{"compound": "single Mo adatom on monolayer h-BN under 1.5% of biaxial tension", "method": "transition-state theory on HSE06//r²SCAN+rVV10", "remark": "the same calculation in r2SCAN+rVV10 missed its lab check on barriers; a barrier under about 0.01 eV isn't resolved; the prefactor is assumed, and may be tenfold off; only a scale, as the barrier is under 3 kT", "hopping rate per path in the easiest direction at 25 °C [s⁻¹]": 5.3e+12, "hopping rate per path in the easiest direction at 100 °C [s⁻¹]": 6.9e+12, "hopping rate per path in the easiest direction at 250 °C [s⁻¹]": 1e+13, "hopping rate per path in the easiest direction at 400 °C [s⁻¹]": 1.3e+13}
{"compound": "an N dangling bond (backed by two Al and one Ga) near the interface of SiO2 on the polar faces of Al0.25Ga0.75N", "system": "0.8 Å into the Al0.25Ga0.75N from interface 2, the N face, (000-1), of Al0.25Ga0.75N against SiO2, total charge 0, reaction: N-H → bare N + H on a nearby anion", "method": "r²SCAN + harmonic transition-state theory", "remark": "one path at one site in one model; only H's modes are counted, with one too many at the saddle; no tunnelling; not checked against measurements", "hydrogen-to-deuterium isotope effect on the forward reaction rate at 125 °C": 1.6, "hydrogen-to-deuterium isotope effect on the forward reaction rate at 400 °C": 1.3}
{"compound": "ZrN", "space_group": "Fm-3m", "system": "under a constant hydrostatic tension of 2 GPa, in tension along [111], other stresses relaxed, stress and strain counted from the hydrostatic state", "method": "r2SCAN", "bond distance r_Zr–N (bond with the largest elongation, ε_tensile = 12.5%) [Å]": 2.358, "bond distance r_Zr–N (bond with the largest elongation, ε_tensile = 15%) [Å]": 2.374, "bond distance r_Zr–N (bond with the largest elongation, ε_tensile = 17.5%) [Å]": 2.392}
{"compound": "HfO2(001) (monoclinic, clean surface)", "system": "C atom (in C2H5O; bonded to 2 H, O and C) of reacted Si(OEt)4 (split into C6H15O3Si (on Hf and O) and C2H5O (on Hf)), 0.95 nm⁻² coverage", "method": "PBEsol ΔSCF on r²SCAN+rVV10 geometries", "remark": "its lab check passed, but had no case like this; the surface is metastable, as it has a lower form; other products may be lower", "C 1s core ionization energy (relative to the vacuum level of the surface with no adsorbate, calibrated using one experimental peak) [eV]": 291.75}
{"compound": "aqueous cleavage of the Si-O bond of Si(OH)3-OB(OH)2 (a cluster model of borosilicate glass) by F⁻ with NH4⁺", "system": "1 M pre-complexed etchant, +3 explicit H2O, associative route", "method": "PBE0-D3(BJ)/SMD//B3LYP-D4", "remark": "this method missed its lab check", "ΔG‡(25 °C, largest rise from reactants or any earlier minimum) [kJ/mol]": 50.7, "log10 k (Eyring, per bond, k in s⁻¹, 25 °C, 1 M preassociated etchant)": 3.9}
{"compound": "reaction CHNH* → CH* + NH* on Al/Cu-terminated η2-CuAl(001) (axes b < c < a)", "method": "rev-vdW-DF2", "remark": "not checked against measurements", "reaction energy with each species adsorbed separately [eV]": 0.12}
{"compound": "amorphous oxide with a metal composition of In:Ga:Zn = 10:1:1", "system": "In atom (bonded to 6 O at 2.14 to 2.31 Å) (the higher in coupling of 2 such), quenched sample no. 7, free of defects", "method": "LAK on r²SCAN geometries", "remark": "such values missed their lab check, which had only other elements; a learned potential made the glass", "¹¹⁵In nuclear quadrupole coupling constant (C_Q) [MHz]": 243}
{"compound": "SiH3N(CH3)2* → SiH2N(CH3)2* + H* on CoSi2(111), Si-terminated, 3.6 CO nm⁻² precoverage", "system": "surface cell area 1.12 nm²", "method": "RPBE//rev-vdW-DF2", "remark": "the clean surface was searched harder than the layer; the clean surface's value is doubtful", "ΔEa,app (covered − clean), with gas-phase reference states [eV]": 0.39}
{"compound": "gaseous FeH2(CO)4", "system": "name: tetracarbonyldihydridoiron", "method": "binary-encounter-Bethe (BEB) theory on Hartree-Fock orbitals with an ωB97M-V threshold", "remark": "not checked against measurements", "total electron ionization cross section at 10 eV [Å²]": 0.0739}
{"compound": "heavily sulfur-doped AlAs (F-43m, 1.4×10²¹ dopant atoms/cm³ on 6.25% of the arsenic sites)", "system": "neutral dopants arranged periodically, fixed undoped r2SCAN cell, without spin-orbit interaction", "method": "HSE06 on r²SCAN geometries", "remark": "this method missed its lab check", "optical effective mass of the undoped host in the rigid-band approximation at the same electron concentration [mₑ]": 0.427, "unscreened plasma frequency ħω_p (rigid-band model of the undoped host, same electron density) [eV]": 2.10}
{"compound": "4H-SiC", "system": "Cl_C-Ti_Si, 4H polytype, charge -1, spin 1, on the quasi-cubic site of C and the quasi-cubic site of Si, about Cs symmetry, nucleus: Si with 3 C at 1.82 to 1.84 Å and 1 Cl at 2.22 Å, 3.8 Å from the atom with the most spin, mean of 2 alike", "method": "HSE06", "net spin within the atom's Voronoi cell [electrons]": 0.025, "s contribution to the site's PAW-sphere spin magnetisation [electrons]": 0.004, "p-orbital spin population in the atom's PAW sphere [electrons]": 0.009, "d contribution to the site's PAW-sphere spin magnetisation [electrons]": 0.002}
{"compound": "an α-In2Se3-type monolayer of AlInSeTe2 (Te-Al-Se-In-Te from the bottom)", "system": "the polar form is the one with its fourfold metal below, in the reversed form with its fourfold metal above, on the polar form's lattice", "method": "HSE06 on r²SCAN+rVV10 geometries", "remark": "not checked against measurements", "computed bandgap [eV]": 1.92}
{"compound": "V_Si near the interface of SiO2 on strain-relaxed Si0.75Ge0.25(001)", "system": "1.2 Å into the Si0.75Ge0.25 from interface 1, at a site bonded to 1 Ge + 1 O + 2 Si", "method": "HSE06", "remark": "one site in one model; includes a wider rearrangement of the stack; the carrier is trapped on other atoms nearby; its rebonding leaves an atom further out short of a bond; this method missed its lab check", "effective U for charge state +1 [eV]": 1.35}
{"compound": "gaseous iPr", "system": "name: isopropyl radical", "method": "binary-encounter-Bethe (BEB) theory on G0W0 levels//ωB97X-D3(BJ)", "remark": "not checked against measurements", "energy of the electron-impact ionisation cross-section maximum [eV]": 72}
{"compound": "initially bare Si(100), with buckled dimers (p(2×2)), then modified (added Br: 8.5 per nm²)", "system": "recoil ejection of SiBr3 from the surface, kick along the outward normal to the group SiBr3 as a whole, which has 1 Si-Si bond to the surface and whose Si lies 1.48 Å below the highest atom, 1.18 nm² cell at 0 K, one trajectory after a recoil of 2.623 eV", "method": "r²SCAN molecular dynamics", "remark": "may be off, as the trajectory didn't conserve energy well", "displacement of the most displaced slab atom as the departing SiBr3 clears the surface [Å]": 1.14}
{"compound": "second transition state in the aqueous cleavage of the Si-H bond of Si-H at a corner of a ten-atom cage cut from silicon and capped with H, as on a (111) face (a cluster model of silicon) by F⁻ with NH4⁺", "system": "3 further explicit waters, etchant at 1 mol/L, its parts already together, associative path; at this point: Si-H breaks and H transfer", "method": "ωB97M-V/SMD//B3LYP-D4", "bond order (Wiberg) of the Si–H linkage to the departing fragment": 0.16, "intrinsic atomic orbital partial charge on the central silicon atom [e]": 0.58, "leaving-hydrogen IAO charge [e]": -0.34}